At the r2SCAN on r2SCAN+rVV10 geometries level, an N atom (bonded to 2 C and Al; accepting an H bond from O) of intact adsorbed Al(NMe2)3 on (OH + H)/Si(100)-(2×1) (one pair per dimer, all OH on one side of the row) (surface concentration Γ = 0.85 nm⁻²) (remark: the surface is metastable, as it has a lower form; at best metastable, as a reacted form is lower) shows a Bader charge of N (ground state) of -1.43 e, a Bader charge of N (with the core hole, counting its charge) of -1.28 e and an adsorbate's gain of Bader electrons with the core hole (which overstates the charge transfer) of 0.15.
According to transition-state theory on RPBE with r2SCAN+rVV10's prefactor, a single Hf adatom at a close-packed step of Ir(100) (remark: the same calculation in r2SCAN+rVV10 missed its lab check on barriers) has a rate per path of descending the step by a hop (25 °C) of 1.4e-18 s⁻¹, a rate per path of descending the step by a hop (100 °C) of 1.6e-12 s⁻¹, a rate per path of descending the step by a hop (250 °C) of 1.3e-05 s⁻¹ and a rate per path of descending the step by a hop (400 °C) of 0.090 s⁻¹.
At the r²SCAN level, Pd_Zr in baddeleyite (zirconia) (M_tot = 0 μ_B at q = -2, M_tot = 1 μ_B at q = -3) (remark: the host also self-traps holes; such energies were too low in their lab check) shows a vertical emission energy if radiative (hole capture at charge -3) of 2.37 eV.
At the HSE06 level, La on Hf's site next to a vacancy of O in HfSiO4 in I41/amd (charge +2, spin 1/2, about C1 symmetry, nucleus: Si with 4 O at 1.61 to 1.65 Å, 2.88 Å from the atom with the most spin) (remark: the defect's images may have set the spin's place) shows a net spin on the atom (in its Voronoi cell) of -0.004 electrons, a net s spin on the atom (in its PAW sphere) of -0.001 electrons and a net p spin on the atom (in its PAW sphere) of -0.003 electrons.